Computed values

At the DFT (PBEsol) level, MnFeSi (P63/mmc, hexagonal) shows a theoretical density of 6.956 g cm⁻³, a mean nearest-neighbour (NN) spacing of 2.338 Å, a cell parameter a of 3.963 Å, a length of lattice vector c of 4.876 Å and a mean distance d_avg of the 11 nearest atoms from the Si site of 2.481 Å.
At the PBE+D3(BJ) level, TiMoS2Se2 (P3m1) shows a theoretical density of 5.335 g cm⁻³, a mean nearest-neighbour (NN) spacing of 2.451 Å, a cell parameter a of 3.285 Å, a length of lattice vector c of 12.18 Å and a mean distance d_avg of the 6 nearest atoms from the Ti site of 2.471 Å.
At the DFT (LDA) level, MgZn2S3 (Cc, monoclinic) shows a theoretical density of 3.528 g cm⁻³, a mean nearest-neighbour (NN) spacing of 2.317 Å, a cell parameter a of 6.612 Å, a b lattice parameter of 11.49 Å, a length of lattice vector c of 6.599 Å and a β (conventional cell) of 109.3 °.
At the PBE+D3(BJ) level, niobium ditelluride (P63/mmc, hexagonal) shows a theoretical density of 7.713 g cm⁻³, a mean nearest-neighbour (NN) spacing of 2.785 Å, a cell parameter a of 3.640 Å, a length of lattice vector c of 13.07 Å and a mean distance d_avg of the 3 nearest atoms from the Te site of 2.785 Å. Measurements on NbTe2 (hexagonal) find a density of 7.6 g/cm³ (298 K).
At the DFT (PBEsol) level, InNbC2 (P63mc, hexagonal) shows a theoretical density of 6.312 g cm⁻³, a mean nearest-neighbour (NN) spacing of 2.050 Å, a cell parameter a of 3.533 Å, a length of lattice vector c of 11.28 Å and a mean distance d_avg of the 4 nearest atoms from the Nb site of 2.074 Å.
According to DFT (PBEsol), MgSiSb2 (R-3m, rhombohedral) has a theoretical density of 5.224 g cm⁻³, a mean nearest-neighbour (NN) spacing of 2.821 Å, a cell parameter a of 3.854 Å, a length of lattice vector c of 21.94 Å and a mean distance d_avg of the 6 nearest atoms from the Sb site of 2.884 Å.
At the DFT (PBEsol) level, ordered Ru2Ge0.5Sn0.5 (P-6m2, hexagonal) shows a theoretical density of 11.22 g cm⁻³, a mean nearest-neighbour (NN) spacing of 2.538 Å, a cell parameter a of 4.398 Å, a length of lattice vector c of 5.262 Å and an average distance from the Ru site to its first coordination shell of 2.785 Å.
At the DFT (PBE) level, Ba2ZrTiSe6 (Pmm2, orthorhombic) shows a theoretical density of 5.249 g cm⁻³, a mean nearest-neighbour (NN) spacing of 2.732 Å, a cell parameter a of 5.186 Å, a b lattice parameter of 10.26 Å, a length of lattice vector c of 5.280 Å and an average distance from the Se site to its first coordination shell of 2.582 Å.
At the DFT (PBE) level, sodium tetrafluoroantimonate (R-3m, rhombohedral) shows a theoretical density of 4.110 g cm⁻³, a mean nearest-neighbour (NN) spacing of 2.305 Å, a cell parameter a of 4.056 Å, a length of lattice vector c of 18.78 Å and a mean distance d_avg of the 8 nearest atoms from the Sb site of 2.344 Å. Experiment gives NaSbF4 (P21/c) a density of 3.85 g/cm³ (calculated from measured unit cell, X-ray cell).
According to DFT (PBE), CsCl-type SiRu has a theoretical density of 8.462 g cm⁻³, a mean nearest-neighbour (NN) spacing of 2.544 Å, a cell parameter a of 2.937 Å and a mean distance d_avg of the 8 nearest atoms from the Si site of 2.544 Å. Experimentally, it has a density of 8.5 g/cm³ (β, B2) and a = 2.9 Å (α, CsCl type).
According to DFT (LDA), BaCa2Sb2 (P-3m1) has a theoretical density of 4.188 g cm⁻³, a mean nearest-neighbour (NN) spacing of 3.179 Å, a cell parameter a of 5.092 Å, a length of lattice vector c of 8.140 Å and a mean distance d_avg of the 7 nearest atoms from the Sb site of 3.303 Å.
At the DFT (PBE) level, LuYAl2O6 (R32, rhombohedral) shows a theoretical density of 6.734 g cm⁻³, a mean nearest-neighbour (NN) spacing of 1.964 Å, a cell parameter a of 5.279 Å, a length of lattice vector c of 12.68 Å and a mean distance d_avg of the 3 nearest atoms from the Lu site of 2.183 Å.
At the rev-vdW-DF2 level, GeSn2C2 (Imm2, orthorhombic) shows a theoretical density of 6.274 g cm⁻³, a mean nearest-neighbour (NN) spacing of 2.124 Å, a cell parameter a of 2.989 Å, a b lattice parameter of 3.020 Å, a length of lattice vector c of 39.19 Å and an average distance from the Sn site to its first coordination shell of 2.544 Å.
According to PBE+D3(BJ), HfTeSe (P3m1, trigonal) has a theoretical density of 8.048 g cm⁻³, a mean nearest-neighbour (NN) spacing of 2.735 Å, a cell parameter a of 3.795 Å, a length of lattice vector c of 6.371 Å and a mean distance d_avg of the 6 nearest atoms from the Hf site of 2.771 Å.
According to rev-vdW-DF2, Ti3SSe5 (P3m1) has a theoretical density of 5.014 g cm⁻³, a mean nearest-neighbour (NN) spacing of 2.524 Å, a cell parameter a of 3.496 Å, a length of lattice vector c of 17.85 Å and a mean distance d_avg of the 6 nearest atoms from the Ti site of 2.533 Å.
At the DFT (PBE) level, Y3NbO7 (Cmcm, orthorhombic) shows a theoretical density of 5.363 g cm⁻³, a mean nearest-neighbour (NN) spacing of 2.096 Å, a cell parameter a of 10.59 Å, a b lattice parameter of 7.351 Å, a length of lattice vector c of 7.504 Å and an average distance from the Y site to its first coordination shell of 2.354 Å.